First-principles data

Calculations on a neutral Ti-on-Mn antisite defect in MnTiO₄ (space group No. 66) (36-atom host supercell) with r2SCAN+rVV10 yield a net spin moment of the cell of 15 μB and a largest spin moment on one atom of 2.600 μB. Calculations on AgCoZr₄(101) surface (space group No. 124) (d_slab = 6.2 Å) with DFT-HSE06 (remark: doubtful: the k-mesh, or the interpolation on it, may be too coarse) yield a work function of 3.4 eV. Calculations on Sn₆Au₃NiPd₂(110) surface (space group No. 12) (d_slab = 8.1 Å) with DFT-r2SCAN yield a density of states within about 0.2 eV of the Fermi level of 0.508 states/eV per atom. Calculations on Rh₂Ti₂La(100) surface (space group No. 139) (d_slab = 4.3 Å) with AM05 yield a work function of 2.9 eV. Calculations on Ti-site Au in B11 AgTi (1 in every 16 substituted) with r2SCAN+SOC (remark: doubtful: it includes the strain energy of another functional's geometry) yield a substitution energy of 0.2 eV. With r2SCAN+rVV10, we obtain for NiFe₃(0001) surface (space group No. 166) (d_slab = 4.0 Å) a net magnetic moment of 2.4 μB/atom. Calculations on B-site Zn (next to 3 N) in B₅N₄As (space group No. 44) (1 in every 25 substituted) with DFT-HSE06 (remark: doubtful: the cell isn't fully relaxed) yield a density of states within about 0.4 eV of the Fermi level of 0.031 states/eV per atom. Calculations on a neutral Sb-on-Al antisite in InAlBSb3 (space group Imm2) (30-atom cell) with HISS yield a density of states within about 0.4 eV of the Fermi level of 0.187 states/eV per atom. Calculations on Cu-site Cd in ZnCu₂RuY₄ (space group No. 166) (1 in every 8 substituted) with optB88-vdW yield a density of states within about 0.4 eV of the Fermi level of 0.691 states/eV per atom. With DFT-PBEsol, we obtain for Ti2CoPd (space group P4/mmm) a volume of 14 Å³/atom. Calculations on Re substituting for W (next to 4 Mo and 4 W) in NbW2Mo (space group F-43m) (1 in 16) with DFT-HSE06 yield a density of states within about 0.4 eV of the Fermi level of 0.366 states/eV per atom. Calculations on a neutral Rh monovacancy (11-fold site) in Rh₂Ta (space group No. 194) (supercell of 36 atoms, under rhodium-rich conditions) with r2SCAN+SOC (remark: doubtful: it includes the strain energy of another functional's geometry) yield a formation energy of 1.3 eV. With BLYP, we obtain for CuAgHf₂(110) surface (space group No. 99) (d_slab = 14.1 Å) a work function of 3.9 eV. With MS0, we obtain for a neutral Se monovacancy (3-fold site) in Sn₂SrCs₂Se₄ (space group No. 12) (27-atom host supercell) a theoretical widest gap near the Fermi level of 0.790 eV and a theoretical gap between filled and empty levels of 0.371 eV. Calculations on Po-site Al in Cs₂PoAt₆ (space group No. 225) (1 in every 4 substituted) with DFT-PBEsol (remark: doubtful) yield a net spin moment of the cell of 0.457 μB and a largest spin moment on one atom of 0.036 μB. Calculations on a (100) surface slab of Nb₂ZrC₂ (≈10-Å-thick layer with the outermost C substituted by Si, indices in the ordered crystal's lattice basis) with DFT-HSE06 yield a work function of 4.6 eV. With r2SCAN+D3(BJ), we obtain for Sn2S2SeTe (space group Pm) a volume of 26 Å³/atom. With PBEsol+D3(BJ), we obtain for GaCaLiF₆(112̄0) surface (space group No. 149) (d_slab = 7.6 Å) an ionization energy of 8.5 eV. Calculations on Au substituting for Ag in AgIn (space group P6/mmm) (1 in 18) with SG4 (remark: doubtful: it includes the strain energy of another functional's geometry) yield a substitution energy of -0.3 eV. Calculations on AgPd₂Sr₂(100) surface (space group No. 127) (d_slab = 7.4 Å) with TM yield a work function of 2.6 eV. Calculations on Zn-site As in stannite-type ZnCu₂GeTe₄ (1 in every 4 substituted) with DFT-HSE06 yield a theoretical gap between filled and empty levels of 0.000 eV. Calculations on YGeBi(001) surface (space group No. 63) (d_slab = 6.2 Å) with SevenNet-0 (machine-learned potential) yield a surface energy of 0.5 J/m2. Calculations on Pt₂Ca₂Ge(100) surface (space group No. 43) (d_slab = 9.7 Å) with DFT-r2SCAN yield a density of states within about 0.2 eV of the Fermi level of 0.526 states/eV per atom. With DFT-PBEsol, we obtain for Br-site Te (site 3 of 6) in GaRbBr₆ (space group No. 1) (1 in every 18 substituted) a lattice constant a of 6.346 Å, a lattice constant b of 6.785 Å, a lattice constant c of 7.351 Å, a mean distance from the doped site to its nearest neighbour of 2.531 Å and a change in volume per atom of 1.212 %. Calculations on Ru₃TaTi₂ (space group No. 65) with DFT-PBEsol yield a lowest optical phonon at the zone centre (negative if imaginary) of 121.1 cm⁻¹. Calculations on SrBaGe₃(001) surface (space group No. 63) (d_slab = 6.3 Å) with PET-OMAD-S (machine-learned potential) yield a surface energy of 0.6 J/m2. Calculations on Au₈Ni(001) surface (space group No. 139) (d_slab = 8.0 Å) with DFT-r2SCAN yield a work function of 5.0 eV. With WC, we obtain for bcc tantalum a density of states within about 0.4 eV of the Fermi level of 1.337 states/eV per atom. Calculations on a neutral Hf vacancy (site 2 of 2) in Hf4GeC2S (space group P-6m2) (32-atom cell, from the pure elements) with DFT-PBEsol (remark: doubtful) yield a formation energy of 5.1 eV. Calculations on Zn-site Sb in ordered Cd₀.₂₅Hg₀.₅Zn₀.₂₅Te (space group No. 111) (1 in every 4 substituted) with DFT-r2SCAN (remark: doubtful) yield a substitution energy of 2.3 eV. With DFT-PBEsol, we obtain for ZnCuHfMg (space group No. 216) a volume of 16 Å³/atom. Calculations on CuBaBSe₃(100) surface (space group No. 12) (d_slab = 15.4 Å) with HSE12s+SOC (remark: doubtful: the cells may differ in a second way, such as a distortion that only some of them made, so their differences needn't come from the stated change) yield a theoretical band gap of 1.3 eV.